- CdZn4O5 (130) surface (Pna2_1): DFT-r2SCAN surface energy γ 1.06 J m-2